Computed values

| Crystal | Space group | System | Theory | Remark | Result |
|---|---|---|---|---|---|
| AuSeO3 | P-1 | hole carriers | HSE06 + spin-orbit coupling | - | thermoelectric power at 600 K and a carrier density of 1e+18 cm⁻³ 732 μV K⁻¹; thermoelectric power at 600 K and a carrier density of 1e+19 cm⁻³ 534 μV K⁻¹; thermoelectric power at 600 K and a carrier density of 1e+20 cm⁻³ 336 μV K⁻¹; thermoelectric power at 600 K and a carrier density of 1e+21 cm⁻³ 144 μV K⁻¹ |
| B1 CaTe | - | hole carriers | HSE06 + spin-orbit coupling | - | thermoelectric power at 600 K and a carrier density of 1e+18 cm⁻³ 534 μV K⁻¹; thermoelectric power at 600 K and a carrier density of 1e+19 cm⁻³ 337 μV K⁻¹; thermoelectric power at 600 K and a carrier density of 1e+20 cm⁻³ 156 μV K⁻¹; thermoelectric power at 600 K and a carrier density of 1e+21 cm⁻³ 46 μV K⁻¹ |
| Sr3Si2B6O16 | P-1 | hole carriers | r²SCAN + spin-orbit coupling | The holes are so heavy that they may hop rather than move in bands, which the calculation assumes | thermoelectric power at 600 K and a carrier density of 1e+18 cm⁻³ 811 μV K⁻¹; thermoelectric power at 600 K and a carrier density of 1e+19 cm⁻³ 613 μV K⁻¹; thermoelectric power at 600 K and a carrier density of 1e+20 cm⁻³ 414 μV K⁻¹; thermoelectric power at 600 K and a carrier density of 1e+21 cm⁻³ 214 μV K⁻¹ |
| MgZnSi2As4 | I-4 | n-type carriers | HSE06 + spin-orbit coupling | - | thermoelectric power at 600 K and a carrier density of 1e+18 cm⁻³ -525 μV K⁻¹; thermoelectric power at 600 K and a carrier density of 1e+19 cm⁻³ -335 μV K⁻¹; thermoelectric power at 600 K and a carrier density of 1e+20 cm⁻³ -191 μV K⁻¹; thermoelectric power at 600 K and a carrier density of 1e+21 cm⁻³ -77 μV K⁻¹ |
| ZnC2S2O6F6 | R-3 | n-type carriers | HSE06 + spin-orbit coupling | - | thermoelectric power at 600 K and a carrier density of 1e+18 cm⁻³ -642 μV K⁻¹; thermoelectric power at 600 K and a carrier density of 1e+19 cm⁻³ -444 μV K⁻¹; thermoelectric power at 600 K and a carrier density of 1e+20 cm⁻³ -248 μV K⁻¹; thermoelectric power at 600 K and a carrier density of 1e+21 cm⁻³ -81 μV K⁻¹ |
| BaLaAgS3 | Cmcm | hole carriers | r²SCAN + spin-orbit coupling | - | thermoelectric power at 600 K and a carrier density of 1e+18 cm⁻³ 696 μV K⁻¹; thermoelectric power at 600 K and a carrier density of 1e+19 cm⁻³ 499 μV K⁻¹; thermoelectric power at 600 K and a carrier density of 1e+20 cm⁻³ 307 μV K⁻¹; thermoelectric power at 600 K and a carrier density of 1e+21 cm⁻³ 141 μV K⁻¹ |
| ordered Cd0.125Zn0.875Se | F-43m | hole carriers | r²SCAN + spin-orbit coupling | - | thermoelectric power at 600 K and a carrier density of 1e+18 cm⁻³ 613 μV K⁻¹; thermoelectric power at 600 K and a carrier density of 1e+19 cm⁻³ 416 μV K⁻¹; thermoelectric power at 600 K and a carrier density of 1e+20 cm⁻³ 227 μV K⁻¹; thermoelectric power at 600 K and a carrier density of 1e+21 cm⁻³ 89 μV K⁻¹ |
| ordered ZnTe0.75Se0.25 | P-43m | hole carriers | HSE06 + spin-orbit coupling | - | thermoelectric power at 600 K and a carrier density of 1e+18 cm⁻³ 556 μV K⁻¹; thermoelectric power at 600 K and a carrier density of 1e+19 cm⁻³ 359 μV K⁻¹; thermoelectric power at 600 K and a carrier density of 1e+20 cm⁻³ 176 μV K⁻¹; thermoelectric power at 600 K and a carrier density of 1e+21 cm⁻³ 61 μV K⁻¹ |
| TaNiP | Pnma | hole carriers | r²SCAN + spin-orbit coupling | The undoped crystal's own electrons and holes change the coefficient by 10 μV/K or more up to 10²¹ per cm³ at 300 K, up to 10²¹ at 600 K and up to 10²¹ at 900 K, and the second set's often at heavier doping and lower temperature too. Those values hang on the overlap, and on giving electrons and holes the same relaxation time. r2SCAN can close a real gap. HSE06 gives these bands no gap | thermoelectric power at 600 K and a carrier density of 1e+18 cm⁻³ 13 μV K⁻¹; thermoelectric power at 600 K and a carrier density of 1e+19 cm⁻³ 14 μV K⁻¹; thermoelectric power at 600 K and a carrier density of 1e+20 cm⁻³ 20 μV K⁻¹; thermoelectric power at 600 K and a carrier density of 1e+21 cm⁻³ 55 μV K⁻¹ |
| La6UO12 | R-3 | n-type carriers | r²SCAN + spin-orbit coupling | The electrons are so heavy that they may hop rather than move in bands, which the calculation assumes | thermoelectric power at 600 K and a carrier density of 1e+18 cm⁻³ -751 μV K⁻¹; thermoelectric power at 600 K and a carrier density of 1e+19 cm⁻³ -552 μV K⁻¹; thermoelectric power at 600 K and a carrier density of 1e+20 cm⁻³ -352 μV K⁻¹; thermoelectric power at 600 K and a carrier density of 1e+21 cm⁻³ -141 μV K⁻¹ |
| Ba3Ag2S4 | C2/m | hole carriers | r²SCAN + spin-orbit coupling | - | thermoelectric power at 600 K and a carrier density of 1e+18 cm⁻³ 700 μV K⁻¹; thermoelectric power at 600 K and a carrier density of 1e+19 cm⁻³ 502 μV K⁻¹; thermoelectric power at 600 K and a carrier density of 1e+20 cm⁻³ 308 μV K⁻¹; thermoelectric power at 600 K and a carrier density of 1e+21 cm⁻³ 140 μV K⁻¹ |
| BaCa2P2 | P-3m1 | hole carriers | HSE06 + spin-orbit coupling | - | thermoelectric power at 600 K and a carrier density of 1e+18 cm⁻³ 804 μV K⁻¹; thermoelectric power at 600 K and a carrier density of 1e+19 cm⁻³ 606 μV K⁻¹; thermoelectric power at 600 K and a carrier density of 1e+20 cm⁻³ 409 μV K⁻¹; thermoelectric power at 600 K and a carrier density of 1e+21 cm⁻³ 222 μV K⁻¹ |
| MgGe2O5 | C2/c | n-type carriers | r²SCAN + spin-orbit coupling | - | thermoelectric power at 600 K and a carrier density of 1e+18 cm⁻³ -439 μV K⁻¹; thermoelectric power at 600 K and a carrier density of 1e+19 cm⁻³ -246 μV K⁻¹; thermoelectric power at 600 K and a carrier density of 1e+20 cm⁻³ -89 μV K⁻¹ |
| CuNbO3 | C2/m | hole carriers | HSE06 + spin-orbit coupling | The holes are so heavy that they may hop rather than move in bands, which the calculation assumes | thermoelectric power at 600 K and a carrier density of 1e+18 cm⁻³ 826 μV K⁻¹; thermoelectric power at 600 K and a carrier density of 1e+19 cm⁻³ 628 μV K⁻¹; thermoelectric power at 600 K and a carrier density of 1e+20 cm⁻³ 429 μV K⁻¹; thermoelectric power at 600 K and a carrier density of 1e+21 cm⁻³ 229 μV K⁻¹ |
| C8H8Cl2N4Zn | Ccce | hole carriers | r²SCAN + spin-orbit coupling | - | thermoelectric power at 600 K and a carrier density of 1e+18 cm⁻³ 732 μV K⁻¹; thermoelectric power at 600 K and a carrier density of 1e+19 cm⁻³ 533 μV K⁻¹; thermoelectric power at 600 K and a carrier density of 1e+20 cm⁻³ 336 μV K⁻¹; thermoelectric power at 600 K and a carrier density of 1e+21 cm⁻³ 145 μV K⁻¹ |
| Bi3AsS6 | P21/m | holes | r²SCAN + spin-orbit coupling | The undoped crystal's own electrons and holes change the coefficient by 10 μV/K or more up to 10¹⁸ per cm³ at 600 K and up to 10²⁰ at 900 K, and the second set's often at heavier doping and lower temperature too. Those values, of which some even have their sign reversed, hang on the gap, and on giving electrons and holes the same relaxation time. r2SCAN usually makes a gap too narrow. HSE06 gives these bands a gap of 0.95 eV | thermoelectric power at 600 K and a carrier density of 1e+18 cm⁻³ 198 μV K⁻¹; thermoelectric power at 600 K and a carrier density of 1e+19 cm⁻³ 486 μV K⁻¹; thermoelectric power at 600 K and a carrier density of 1e+20 cm⁻³ 298 μV K⁻¹; thermoelectric power at 600 K and a carrier density of 1e+21 cm⁻³ 109 μV K⁻¹ |
| C2H5KN3O4PS | P-1 | hole carriers | HSE06 + spin-orbit coupling | The holes are so heavy that they may hop rather than move in bands, which the calculation assumes | thermoelectric power at 600 K and a carrier density of 1e+18 cm⁻³ 800 μV K⁻¹; thermoelectric power at 600 K and a carrier density of 1e+19 cm⁻³ 602 μV K⁻¹; thermoelectric power at 600 K and a carrier density of 1e+20 cm⁻³ 403 μV K⁻¹; thermoelectric power at 600 K and a carrier density of 1e+21 cm⁻³ 201 μV K⁻¹ |
| KAuF4 | I4/mcm | holes | r²SCAN + spin-orbit coupling | The holes are so heavy that they may hop rather than move in bands, which the calculation assumes | thermoelectric power at 600 K and a carrier density of 1e+18 cm⁻³ 842 μV K⁻¹; thermoelectric power at 600 K and a carrier density of 1e+19 cm⁻³ 644 μV K⁻¹; thermoelectric power at 600 K and a carrier density of 1e+20 cm⁻³ 445 μV K⁻¹; thermoelectric power at 600 K and a carrier density of 1e+21 cm⁻³ 244 μV K⁻¹ |
| MgMoO4 | Cmcm | n-type carriers | r²SCAN + spin-orbit coupling | The electrons are so heavy that they may hop rather than move in bands, which the calculation assumes | thermoelectric power at 600 K and a carrier density of 1e+18 cm⁻³ -870 μV K⁻¹; thermoelectric power at 600 K and a carrier density of 1e+19 cm⁻³ -672 μV K⁻¹; thermoelectric power at 600 K and a carrier density of 1e+20 cm⁻³ -473 μV K⁻¹; thermoelectric power at 600 K and a carrier density of 1e+21 cm⁻³ -273 μV K⁻¹ |
| cubic Rb2S | - | n-type carriers | r²SCAN + spin-orbit coupling | - | thermoelectric power at 600 K and a carrier density of 1e+18 cm⁻³ -452 μV K⁻¹; thermoelectric power at 600 K and a carrier density of 1e+19 cm⁻³ -258 μV K⁻¹; thermoelectric power at 600 K and a carrier density of 1e+20 cm⁻³ -96 μV K⁻¹ |
| C12H24CaCl2N6O7 | C2 | holes | HSE06 + spin-orbit coupling | - | thermoelectric power at 600 K and a carrier density of 1e+18 cm⁻³ 751 μV K⁻¹; thermoelectric power at 600 K and a carrier density of 1e+19 cm⁻³ 552 μV K⁻¹; thermoelectric power at 600 K and a carrier density of 1e+20 cm⁻³ 353 μV K⁻¹; thermoelectric power at 600 K and a carrier density of 1e+21 cm⁻³ 144 μV K⁻¹ |
| C11H16N2O6Zn | P1 | n-type carriers | r²SCAN + spin-orbit coupling | The electrons are so heavy that they may hop rather than move in bands, which the calculation assumes | thermoelectric power at 600 K and a carrier density of 1e+18 cm⁻³ -752 μV K⁻¹; thermoelectric power at 600 K and a carrier density of 1e+19 cm⁻³ -554 μV K⁻¹; thermoelectric power at 600 K and a carrier density of 1e+20 cm⁻³ -354 μV K⁻¹; thermoelectric power at 600 K and a carrier density of 1e+21 cm⁻³ -146 μV K⁻¹ |
| HfZr2N4 | Cmcm | n-type carriers | HSE06 + spin-orbit coupling | - | thermoelectric power at 600 K and a carrier density of 1e+18 cm⁻³ -539 μV K⁻¹; thermoelectric power at 600 K and a carrier density of 1e+19 cm⁻³ -348 μV K⁻¹; thermoelectric power at 600 K and a carrier density of 1e+20 cm⁻³ -164 μV K⁻¹; thermoelectric power at 600 K and a carrier density of 1e+21 cm⁻³ -43 μV K⁻¹ |
| AsSeS | P21 | n-type carriers | r²SCAN + spin-orbit coupling | The undoped crystal's own electrons and holes change the coefficient by 10 μV/K or more up to 10¹⁸ per cm³ at 900 K, and the second set's often at heavier doping and lower temperature too. Those values hang on the gap, and on giving electrons and holes the same relaxation time. r2SCAN usually makes a gap too narrow. HSE06 gives these bands a gap of 1.90 eV | thermoelectric power at 600 K and a carrier density of 1e+18 cm⁻³ -672 μV K⁻¹; thermoelectric power at 600 K and a carrier density of 1e+19 cm⁻³ -474 μV K⁻¹; thermoelectric power at 600 K and a carrier density of 1e+20 cm⁻³ -278 μV K⁻¹; thermoelectric power at 600 K and a carrier density of 1e+21 cm⁻³ -106 μV K⁻¹ |